Computed values

Meep, on r²SCAN with the gap of HSE06 run on rhombohedral Ba2LuBiO6 [R-3] finished: WGP extinction ratio at λ = 193 nm = 1.2 dB, wire grid polariser transmission at 193 nm = 91 %
Meep, on r²SCAN with the gap of HSE06 run on rhombohedral Bi2Te3 finished: WGP extinction ratio at λ = 193 nm = 6.0 dB, wire grid polariser transmission at 193 nm = 21 %
Meep, on r²SCAN+rVV10 run on tetragonal Zr3In [P4/mmm] finished: WGP extinction ratio at λ = 193 nm = 13.4 dB, wire grid polariser transmission at 193 nm = 29 %
Meep, on r²SCAN+rVV10 run on hexagonal Tm3NiRhIn4 [P-6] finished: WGP extinction ratio at λ = 193 nm = 14.0 dB, wire grid polariser transmission at 193 nm = 28 %